DFT results

| Compound | Case | Functional | Remark | Result |
|---|---|---|---|---|
| clean tungsten (110) surface | reaction AlMe2(OiPr) → AlMe(OiPr)* + Me* (AlMe2(OiPr) = isopropoxodimethylaluminium) at a full inhibitor layer of butanethiol (bound by BuSH → C4H9S* + ½ H2; 6.1 per nm²), less one molecule per cell,, in-plane cell area 1.48 nm² | rev-vdW-DF2//r2SCAN+rVV10 | not checked against measurements; the inhibitors move aside, over an unknown barrier; the reference layer relaxed to a lower form | reaction energy (from the separated reactants to the adsorbed products) -0.58 eV |
| pristine (100) surface of TiN | RuO4 adsorbed on a full inhibitor layer of methanesulfonic acid (bound by MeSO3H → CH3SO3* + ½ H2; 5.6 per nm²), 1.78 nm² supercell, gas pressure 10 Pa | transition-state theory on r2SCAN+rVV10 | not checked against measurements; its electronic state is in doubt; the adsorbed precursor is ionized, so this holds only at about one per cell; with estimated vibrations | log10 of the equilibrium fractional coverage by the intact molecule, ignoring reactions (250 °C) -5.1 |
| clean ruthenium (0001) surface | reaction Ru(acac)3 → Ru(acac)2* + acac* (Ru(acac)3 = tris(acetylacetonato)ruthenium) at a full inhibitor layer of acetic acid (bound by AcOH → C2H3O2* + ½ H2; 7.6 per nm²), 1.57 nm² supercell, gas pressure 10 Pa | transition-state theory on r2SCAN+rVV10 | not checked against measurements; a surface atom is drawn up, over an unknown barrier; from a constrained structure, not a true saddle; with estimated vibrations | log10 of the prefactor of the reaction from the adsorbed state in s⁻¹ (250 °C) 8.6; log10 of the rate constant of the reaction from the adsorbed state in s⁻¹ (250 °C) -46.8 |
| amorphous WO3 with 4.1 OH/nm² (model of the native oxide on W) | reaction O-H* + MoO2Cl2 → O-MoO2Cl* + HCl at a full inhibitor layer of trimethoxy(propyl)silane (bound by Si(nPr)(OMe)3 + H* → SiC5H13O2* + CH4O; 2.0 per nm²), less one molecule per cell,, 1.46 nm² supercell, gas pressure 10 Pa | transition-state theory on r2SCAN+rVV10 | not checked against measurements; one patch of a glass that a learned potential made; the separated products may be too high; with estimated vibrations | Arrhenius activation energy of desorption of the gaseous product (400 °C) 0.35 eV; log10 of the prefactor of desorption of the gaseous product in s⁻¹ (400 °C) 15.7; log10 of the rate constant of desorption of the gaseous product in s⁻¹ (400 °C) 13.1 |
| amorphous HfO2 with 6.7 OH/nm² | MoO2Cl2 adsorbed on a full inhibitor layer of bis(dimethylamino)dimethylsilane (bound by SiMe2(NMe2)2 + H* → SiC4H12N* + C2H7N; 1.7 per nm²), less one molecule per cell,, in-plane cell area 1.19 nm² | transition-state theory on optB88-vdW//r2SCAN+rVV10 | not checked against measurements; one patch of a glass that a learned potential made; with estimated vibrations | Arrhenius activation energy of molecular desorption (400 °C) 1.44 eV; log10 of the rate constant of molecular desorption in s⁻¹ (250 °C) 4.0; log10 of the rate constant of molecular desorption in s⁻¹ (400 °C) 7.1; log10 of the rate constant of molecular desorption in s⁻¹ (550 °C) 9.1 |
| disordered RuO2 layer on Ru(0001), with 3.8 OH per nm² (a model of ruthenium's native oxide) | reaction O-H* + HfCp(OMe)3 → O-Hf(OMe)3* + CpH (HfCp(OMe)3 = (cyclopentadienyl)trimethoxohafnium), 1.57 nm² cell, gas at 10 Pa | transition-state theory on rev-vdW-DF2//r2SCAN+rVV10 | this method missed its lab check on sticking probabilities; includes a change of the surface's moments; includes a rearrangement of the surface; its electronic state is in doubt; one patch of a glass that a learned potential made; other bonds change too; with estimated vibrations | log10 of the net rate per site in s⁻¹, ignoring competing reactions (150 °C) -2.9; log10 of the net rate per site in s⁻¹, ignoring competing reactions (250 °C) -0.9; log10 of the net rate per site in s⁻¹, ignoring competing reactions (350 °C) -1.8; log10 of the net rate per site in s⁻¹, ignoring competing reactions (450 °C) -2.4 |
| amorphous Ta2O5 with 4.7 OH/nm² | reaction MoCl5 → MoCl4* + Cl* at a full inhibitor layer of ethanol (bound by EtOH + OH* → C2H5O* + H2O; 4.7 per nm²), 1.27 nm² supercell, gas pressure 10 Pa | transition-state theory on r2SCAN+rVV10 | not checked against measurements; an unconfirmed saddle; one patch of a glass that a learned potential made; the slab has a lower form; with estimated vibrations | log10 of the prefactor of the reaction from the adsorbed state in s⁻¹ (400 °C) 12.4 |
| 4H-SiC(0001), with one OH on each top Si atom | reaction O-H* + Ru(PhEt)(Et-chd) → O-Ru(Et-chd)(PhEt·H)* (Ru(PhEt)(Et-chd) = (1-ethyl-1,4-cyclohexadiene)(ethylbenzene)ruthenium), 0.98 nm² cell | HSE06-D3(BJ)//r2SCAN+rVV10 | not checked against measurements; on the hexagonally stacked one of this polytype's two terraces | reaction energy (from the separated reactants to the adsorbed products) 0.80 eV |
| SiO2 (amorphous, dried, strained exposed Si, 1.4 free OH/nm²) | reaction HfCl4 → HfCl3* + Cl*, 1.45 nm² supercell, gas pressure 10 Pa | transition-state theory on ωB97M-V//r2SCAN+rVV10 | r2SCAN+rVV10 missed its lab check on sticking probabilities; one patch of a glass that a learned potential made; other bonds change too; the slab has a lower form; with estimated vibrations | log10 of the rate constant of the reaction from the adsorbed state in s⁻¹ (250 °C) 3.4 |
| bare C54-phase TiSi2(001) | reaction C2H5O* + H2 → EtOH + H* at a full inhibitor layer of ethanol (bound by EtOH → C2H5O* + H*; 5.1 per nm²), 1.57 nm² supercell, gas pressure 10 Pa | transition-state theory on r2SCAN+rVV10 | this method missed its lab check on layers' densities and losses; the reference surface relaxed to a lower form; the slab has a lower form; the surface rearranged as it relaxed | Arrhenius activation energy of the reaction from the adsorbed state (250 °C) 0.81 eV; log10 of the prefactor of the reaction from the adsorbed state in s⁻¹ (250 °C) 8.5; log10 of the rate constant of the reaction from the adsorbed state in s⁻¹ (250 °C) 0.7; log10 of the reaction probability per collision (250 °C) -13.5 |
| pristine (100) surface of TiC | reaction Ru(tmm)(CO)3 → Ru(tmm)(CO)2* + CO* (Ru(tmm)(CO)3 = tricarbonyl(trimethylenemethane)ruthenium) at a full inhibitor layer of butanethiol (bound by BuSH → C4H9S* + H*; 2.5 per nm²), in-plane cell area 1.21 nm² | r2SCAN+rVV10 | not checked against measurements; an unconfirmed saddle | transition-state energy (relative to the separated reactants) 0.13 eV; activation barrier (from the adsorbed state) 0.76 eV; shift of the transition-state energy by the inhibitor (inhibited less uninhibited surface, each at its best site) 0.81 eV |
| clean copper (110) surface | reaction [C6H5N]H* + Hf(NMe2)4 → [C6H5N]Hf(NMe2)3* + HNMe2 (Hf(NMe2)4 = tetrakis(dimethylamido)hafnium) at a full inhibitor layer of aniline (bound by aniline → C6H6N* + ½ H2; 3.7 per nm²), less one molecule per cell,, 1.08 nm² supercell, gas pressure 10 Pa | transition-state theory on rev-vdW-DF2//r2SCAN+rVV10 | not checked against measurements; with estimated vibrations | log10 of the rate constant of the reaction from the adsorbed state in s⁻¹ (250 °C) 5.3 |